DFT results

Formula  Symmetry  System  Theory  Peak dimensionless figure of merit for electron carriers at 600 K with the calculated phonon thermal conductivity κ$_{ph}$
dicalcium plumbide  Pnma  temperature: 600  derived from AMSET without the carriers' screening of phonons (r2SCAN's bands fitted to HSE06's, with spin-orbit coupling), and from the phonons' Boltzmann equation (r2SCAN)  1.18